We ran AM05 on Zn$_{6}$Zr (Fm-3m, No. 225) (remark: doubtful) and found that its density of states N(E) averaged over approximately E$_{F}$ ± 0.2 eV is 0.929 states/eV per atom. We ran TASK on VZr2S3Se3 (P3m1) and found that its density of states N(E) averaged over approximately E$_{F}$ ± 0.2 eV is 0.295 states/eV per atom, its spin polarization near the Fermi level is 91.93 % and its maximum atom-resolved spin moment is 1.768 μB.